Within r²SCAN+rVV10, double perovskite MoFePb<sub>2</sub>O<sub>6</sub> is found to have a magnetic moment per atom of 0.40 μB per atom. NbCsB<sub>2</sub>O<sub>6</sub> [Pmn2<sub>1</sub>] was studied in GGA-PBE, where its magnetic moment per atom equals 0.00 μB per atom. K2MgGeS4 [I-42m] was studied in r²SCAN+rVV10, where its magnetic moment per atom equals 0.00 μB per atom. PtRuTe4 [P2/m] was studied in r²SCAN, where its magnetic moment per atom equals 0.00 μB per atom. Within r²SCAN+U, HfMnO<sub>4</sub> [P2/c] is found to have a magnetic moment per atom of 0.00 μB per atom. Rb7La2Co3 [R-3m] was studied in r²SCAN, where its magnetic moment per atom equals 0.27 μB per atom. PbB2O3F2 [Pc] was studied in r²SCAN+rVV10, where its magnetic moment per atom equals 0.00 μB per atom. Within r²SCAN, ScZrGe2 [Amm2] is found to have a magnetic moment per atom of 0.00 μB per atom.